## diamond (carbon), Sn_C-N_C, ground-state configuration in each charge state
r2SCAN results
relaxation volume at charge -1, Fermi level at the top of the valence band: 18.8 Å³
trace of the relaxation volume tensor for q = -1, EF at the CBM: 18.0 Å³
(dE_f/dε_∥)_min over orientations, (001) biaxial strain, tension positive, q = -1, EF = E_VBM: -1099 meV/%
maximum dE_f/dε over defect orientations for biaxial tensile strain in the (001) plane, q = -1, EF at the VBM: -645 meV/%
strain derivative of the defect formation energy for uniaxial stress along [110] (tensile strain positive), charge state -1, EF at the VBM, minimum over defect orientations: -645 meV/%
maximum strain derivative of the defect formation energy over orientations, uniaxial tension along [110], charge state -1, Fermi level at the VBM: -237 meV/%

## wurtzite gallium nitride (P6_3mc, #186), Li_Ga-As_N, ground-state configuration in each charge state
HSEsol results
remark: not checked against measurements
relaxation volume at charge -1, Fermi level at the top of the valence band: 13.1 Å³
trace of the relaxation volume tensor for q = -1, EF at the CBM: 7.2 Å³
dE_f/dε_∥ ((001) biaxial strain, tension positive, charge state -1, EF = E_VBM): -340 meV/%
formation energy strain slope, uniaxial tension ∥ [100], q = -1, EF − E_VBM = 0: -114 meV/%

## rutile tin dioxide (P4_2/mnm, #136), Nb_Sn-N_O, ground-state configuration in each charge state
HSE06 results
remark: not checked against measurements
relaxation volume in charge state 0: 0.0 Å³
strain derivative of the formation energy in charge state 0 under tensile biaxial strain in the (001) plane: -14 meV/%
strain coefficient of the formation energy for uniaxial stress along [100], tension positive, charge state q = 0: -3 meV/%

## monoclinic hafnia, N_O-N_O, ground-state configuration in each charge state
r2SCAN results
remark: the spin is unsure; not checked against measurements
relaxation volume at charge +2, Fermi level at the top of the valence band: 3.9 Å³
trace of the relaxation volume tensor for q = +2, EF at the CBM: 5.7 Å³

## α-quartz SiO2 (P3221), Au on Si's site, in its lowest form at each charge
DD-r2SCAN results
remark: depends on the cell's size; not checked against measurements
relaxation volume at charge -1, Fermi level at the top of the valence band: 44.7 Å³
trace of the relaxation volume tensor for q = -1, EF at the CBM: 24.0 Å³
dE_f/dε_∥ ((001) biaxial strain, tension positive, charge state -1, EF = E_VBM): -135 meV/%
strain derivative of the defect formation energy for uniaxial stress along [100] (tensile strain positive), charge state -1, EF at the VBM, minimum over defect orientations: -89 meV/%
maximum strain derivative of the defect formation energy over orientations, uniaxial tension along [100], charge state -1, Fermi level at the VBM: 3 meV/%

## zinc-blende ZnS (F-43m), Ag on Zn's site next to a vacancy of Zn, in its lowest form at each charge
r2SCAN results
remark: the pair may not be bound; not checked against measurements
relaxation volume at charge -3, Fermi level at the top of the valence band: -0.5 Å³
trace of the relaxation volume tensor for q = -3, EF at the CBM: -28.6 Å³
(dE_f/dε_∥)_min over orientations, (001) biaxial strain, tension positive, q = -3, EF = E_VBM: -1 meV/%
maximum dE_f/dε over defect orientations for biaxial tensile strain in the (001) plane, q = -3, EF at the VBM: 9 meV/%
strain derivative of the defect formation energy for uniaxial stress along [110] (tensile strain positive), charge state -3, EF at the VBM, minimum over defect orientations: -4 meV/%
maximum strain derivative of the defect formation energy over orientations, uniaxial tension along [110], charge state -3, Fermi level at the VBM: 5 meV/%

## cubic yttria, N_O-Al_Y, ground-state configuration in each charge state
r2SCAN results
remark: not checked against measurements
relaxation volume at charge -1, Fermi level at the top of the valence band: -9.9 Å³
trace of the relaxation volume tensor for q = -1, EF at the CBM: -14.2 Å³
(dE_f/dε_∥)_min over orientations, (001) biaxial strain, tension positive, q = -1, EF = E_VBM: 57 meV/%
maximum dE_f/dε over defect orientations for biaxial tensile strain in the (001) plane, q = -1, EF at the VBM: 109 meV/%
strain derivative of the defect formation energy for uniaxial stress along [110] (tensile strain positive), charge state -1, EF at the VBM, minimum over defect orientations: 2 meV/%
maximum strain derivative of the defect formation energy over orientations, uniaxial tension along [110], charge state -1, Fermi level at the VBM: 49 meV/%

## 4H-silicon carbide (P6_3mc, #186), C_i-C_Si, ground-state configuration in each charge state
r2SCAN results
remark: not checked against measurements
relaxation volume at charge +2, Fermi level at the top of the valence band: 0.8 Å³
trace of the relaxation volume tensor for q = +2, EF at the CBM: 1.5 Å³
dE_f/dε_∥ ((001) biaxial strain, tension positive, charge state +2, EF = E_VBM): -88 meV/%
strain derivative of the defect formation energy for uniaxial stress along [100] (tensile strain positive), charge state +2, EF at the VBM, minimum over defect orientations: -110 meV/%
maximum strain derivative of the defect formation energy over orientations, uniaxial tension along [100], charge state +2, Fermi level at the VBM: 116 meV/%

## sapphire (aluminum oxide), Hf_Al-F_O, ground-state configuration in each charge state
r2SCAN results
remark: not checked against measurements
relaxation volume at charge -1, Fermi level at the top of the valence band: 15.1 Å³
trace of the relaxation volume tensor for q = -1, EF at the CBM: 7.1 Å³

## hexagonal germania, N_O-N_O, ground-state configuration in each charge state
r2SCAN results
remark: not checked against measurements
relaxation volume in charge state 0: -17.1 Å³
strain derivative of the formation energy in charge state 0 under tensile biaxial strain in the (001) plane: 91 meV/%
lowest slope of formation energy vs. tensile strain among defect orientations, uniaxial stress along [100], charge 0: -27 meV/%
rate of change of the formation energy with uniaxial-stress tensile strain along [100], q = 0, highest value over orientations: 97 meV/%

## BN (F-43m), O on N's site next to S on N's site, in its lowest form at each charge
r2SCAN results
remark: not checked against measurements
relaxation volume in charge state 0: 13.2 Å³
lowest (most negative or least positive) strain derivative of the formation energy among defect orientations, (001) biaxial tension, q = 0: -611 meV/%
largest (most positive or least negative) strain derivative of the formation energy among defect orientations, (001) biaxial tension, q = 0: -306 meV/%
lowest slope of formation energy vs. tensile strain among defect orientations, uniaxial stress along [110], charge 0: -450 meV/%
rate of change of the formation energy with uniaxial-stress tensile strain along [110], q = 0, highest value over orientations: -140 meV/%

## zinc blende indium phosphide, Ag_In, ground-state configuration in each charge state
DD-r2SCAN results
relaxation volume at charge -2, Fermi level at the top of the valence band: -3.9 Å³
trace of the relaxation volume tensor for q = -2, EF at the CBM: -31.9 Å³
dE_f/dε_∥ ((001) biaxial strain, tension positive, charge state -2, EF = E_VBM): 16 meV/%
formation energy strain slope, uniaxial tension ∥ [110], q = -2, EF − E_VBM = 0: 8 meV/%

## cubic zinc telluride, Sn_Zn, ground-state configuration in each charge state
r2SCAN results
remark: not checked against measurements
relaxation volume at charge +1, Fermi level at the top of the valence band: 26.4 Å³
trace of the relaxation volume tensor for q = +1, EF at the CBM: 42.5 Å³
dE_f/dε_∥ ((001) biaxial strain, tension positive, charge state +1, EF = E_VBM): -75 meV/%
formation energy strain slope, uniaxial tension ∥ [110], q = +1, EF − E_VBM = 0: -37 meV/%

## zircon-type ZrSiO4, F_O-Al_Si, ground-state configuration in each charge state
DD-r2SCAN results
remark: not checked against measurements
relaxation volume at charge +1, Fermi level at the top of the valence band: 5.1 Å³
trace of the relaxation volume tensor for q = +1, EF at the CBM: 9.4 Å³

## wurtzite beryllium oxide, V_Be-Li_Be, ground-state configuration in each charge state
HSE06 results
remark: not checked against measurements
relaxation volume at charge -1, Fermi level at the top of the valence band: 8.0 Å³
trace of the relaxation volume tensor for q = -1, EF at the CBM: 0.0 Å³
dE_f/dε_∥ ((001) biaxial strain, tension positive, charge state -1, EF = E_VBM): -280 meV/%
strain derivative of the defect formation energy for uniaxial stress along [100] (tensile strain positive), charge state -1, EF at the VBM, minimum over defect orientations: -134 meV/%
maximum strain derivative of the defect formation energy over orientations, uniaxial tension along [100], charge state -1, Fermi level at the VBM: -91 meV/%

## hexagonal La2O3 (P-3m1), F on O's site next to a vacancy of O, in its lowest form at each charge
DD-r2SCAN results
remark: not checked against measurements
relaxation volume at charge -1, Fermi level at the top of the valence band: 5.7 Å³
trace of the relaxation volume tensor for q = -1, EF at the CBM: 5.2 Å³

## zinc blende boron arsenide, Sb_B, ground-state configuration in each charge state
r2SCAN results
remark: not checked against measurements
relaxation volume at charge +2, Fermi level at the top of the valence band: 26.1 Å³
trace of the relaxation volume tensor for q = +2, EF at the CBM: 23.9 Å³
dE_f/dε_∥ ((001) biaxial strain, tension positive, charge state +2, EF = E_VBM): -353 meV/%
formation energy strain slope, uniaxial tension ∥ [110], q = +2, EF − E_VBM = 0: -174 meV/%

## zinc blende gallium arsenide (F-43m, #216), Ta_Ga, ground-state configuration in each charge state
DD-r2SCAN results
relaxation volume at charge +1, Fermi level at the top of the valence band: 9.2 Å³
trace of the relaxation volume tensor for q = +1, EF at the CBM: 27.4 Å³
(dE_f/dε_∥)_min over orientations, (001) biaxial strain, tension positive, q = +1, EF = E_VBM: -55 meV/%
maximum dE_f/dε over defect orientations for biaxial tensile strain in the (001) plane, q = +1, EF at the VBM: -37 meV/%
strain derivative of the defect formation energy for uniaxial stress along [110] (tensile strain positive), charge state +1, EF at the VBM, minimum over defect orientations: -27 meV/%
maximum strain derivative of the defect formation energy over orientations, uniaxial tension along [110], charge state +1, Fermi level at the VBM: -18 meV/%

## beta-Ga2O3 (C2/m), vanadium (V, which isn't a vacancy) on Ga's site, in its lowest form at each charge
r2SCAN results
remark: not checked against measurements
relaxation volume at charge +1, Fermi level at the top of the valence band: -0.7 Å³
trace of the relaxation volume tensor for q = +1, EF at the CBM: 6.5 Å³

## ordered Hf0.5Zr0.5O2 (Pc, #7), Ta_Hf-Si_Hf, ordered alloy, lowest-energy configuration for each charge state
DD-r2SCAN results
remark: not checked against measurements
relaxation volume at charge +1, Fermi level at the top of the valence band: -2.5 Å³
trace of the relaxation volume tensor for q = +1, EF at the CBM: -0.3 Å³
dE_f/dε_∥ ((001) biaxial strain, tension positive, charge state +1, EF = E_VBM): -53 meV/%
formation energy strain slope, uniaxial tension ∥ [100], q = +1, EF − E_VBM = 0: -93 meV/%

## bixbyite indium(III) oxide, Zr_In-Zn_In, ground-state configuration in each charge state
DD-r2SCAN results
remark: the pair may not be bound; not checked against measurements
relaxation volume at charge +2, Fermi level at the top of the valence band: -0.4 Å³
trace of the relaxation volume tensor for q = +2, EF at the CBM: 11.0 Å³

## wurtzite aluminum nitride (P6_3mc, #186), V_Al-Be_Al, ground-state configuration in each charge state
HSE06 results
remark: the spin is unsure; the pair may not be bound; not checked against measurements
relaxation volume at charge -2, Fermi level at the top of the valence band: 1.2 Å³
trace of the relaxation volume tensor for q = -2, EF at the CBM: -12.8 Å³
dE_f/dε_∥ ((001) biaxial strain, tension positive, charge state -2, EF = E_VBM): -239 meV/%
strain derivative of the defect formation energy for uniaxial stress along [100] (tensile strain positive), charge state -2, EF at the VBM, minimum over defect orientations: -102 meV/%
maximum strain derivative of the defect formation energy over orientations, uniaxial tension along [100], charge state -2, Fermi level at the VBM: -76 meV/%

## zinc blende gallium phosphide, Si_Ga-Cd_Ga, ground-state configuration in each charge state
HSE06 results
remark: not checked against measurements
relaxation volume in charge state 0: 4.5 Å³
lowest (most negative or least positive) strain derivative of the formation energy among defect orientations, (001) biaxial tension, q = 0: -36 meV/%
largest (most positive or least negative) strain derivative of the formation energy among defect orientations, (001) biaxial tension, q = 0: -24 meV/%
lowest slope of formation energy vs. tensile strain among defect orientations, uniaxial stress along [110], charge 0: -19 meV/%
rate of change of the formation energy with uniaxial-stress tensile strain along [110], q = 0, highest value over orientations: -11 meV/%

## diamond-cubic Ge (Fd-3m), Se on Ge's site, in its lowest form at each charge
DD-r2SCAN results
relaxation volume in charge state 0: 15.1 Å³
strain derivative of the formation energy in charge state 0 under tensile biaxial strain in the (001) plane: -91 meV/%
strain coefficient of the formation energy for uniaxial stress along [110], tension positive, charge state q = 0: -45 meV/%

## IrAl (Pm-3m), He migration by the interstitial mechanism, at the highest saddle for diffusion in three dimensions, He next to 2 Al and 2 Ir
r2SCAN results
remark: the real crystal is probably full of vacancies, unlike this ideal one; rough, from a coarse k-mesh
relaxation volume ΔV_rel: 9.3 Å³

## cubic scandia (Ia-3, #206), Zr_Sc-Zr_Sc, ground-state configuration in each charge state
DD-r2SCAN results
remark: not checked against measurements
relaxation volume in charge state 0: 5.9 Å³
lowest (most negative or least positive) strain derivative of the formation energy among defect orientations, (001) biaxial tension, q = 0: -88 meV/%
largest (most positive or least negative) strain derivative of the formation energy among defect orientations, (001) biaxial tension, q = 0: -69 meV/%
lowest slope of formation energy vs. tensile strain among defect orientations, uniaxial stress along [110], charge 0: -52 meV/%
rate of change of the formation energy with uniaxial-stress tensile strain along [110], q = 0, highest value over orientations: -15 meV/%

## dinickel silicide (Ni2Si) (Pnma, #62), diffusion of interstitial boron, B surrounded by 5 Ni and 2 Si at the rate-determining saddle point for three-dimensional diffusion
r2SCAN results
remark: rough, from a coarse k-mesh
relaxation volume ΔV_rel: 11.9 Å³

## rhombohedral perovskite LAO, H_i-Si_Al, ground-state configuration in each charge state
HSE06 results
remark: rough, as the host's stress is far from linear; not checked against measurements
relaxation volume in charge state 0: 3.7 Å³
strain derivative of the formation energy in charge state 0 under tensile biaxial strain in the (001) plane: -101 meV/%
lowest slope of formation energy vs. tensile strain among defect orientations, uniaxial stress along [100], charge 0: -233 meV/%
rate of change of the formation energy with uniaxial-stress tensile strain along [100], q = 0, highest value over orientations: 112 meV/%

## monoclinic zirconium dioxide, Y_Zr-F_O, ground-state configuration in each charge state
DD-r2SCAN results
remark: not checked against measurements
relaxation volume at charge -1, Fermi level at the top of the valence band: 10.1 Å³
trace of the relaxation volume tensor for q = -1, EF at the CBM: 9.8 Å³

## Nb (Im-3m), In on Nb's site next to a vacancy of Nb, in the lowest form on its migration path
RPBE results
remark: a rival form or path lies close; the same calculation in PBEsol missed its lab check
relaxation volume ΔV_rel: -4.1 Å³

## zinc blende aluminum arsenide (F-43m, #216), V_As-Be_Al, ground-state configuration in each charge state
r2SCAN results
remark: not checked against measurements
relaxation volume at charge -1, Fermi level at the top of the valence band: -25.0 Å³
trace of the relaxation volume tensor for q = -1, EF at the CBM: -21.8 Å³
(dE_f/dε_∥)_min over orientations, (001) biaxial strain, tension positive, q = -1, EF = E_VBM: 78 meV/%
maximum dE_f/dε over defect orientations for biaxial tensile strain in the (001) plane, q = -1, EF at the VBM: 147 meV/%
strain derivative of the defect formation energy for uniaxial stress along [110] (tensile strain positive), charge state -1, EF at the VBM, minimum over defect orientations: 21 meV/%
maximum strain derivative of the defect formation energy over orientations, uniaxial tension along [110], charge state -1, Fermi level at the VBM: 123 meV/%

## HfSiO4 (I41/amd), P on Si's site next to Y on Hf's site, in its lowest form at each charge
HSE06 results
remark: not checked against measurements
relaxation volume at charge -2, Fermi level at the top of the valence band: 14.3 Å³
trace of the relaxation volume tensor for q = -2, EF at the CBM: 6.4 Å³
dE_f/dε_∥ ((001) biaxial strain, tension positive, charge state -2, EF = E_VBM): -196 meV/%
strain derivative of the defect formation energy for uniaxial stress along [100] (tensile strain positive), charge state -2, EF at the VBM, minimum over defect orientations: -95 meV/%
maximum strain derivative of the defect formation energy over orientations, uniaxial tension along [100], charge state -2, Fermi level at the VBM: -92 meV/%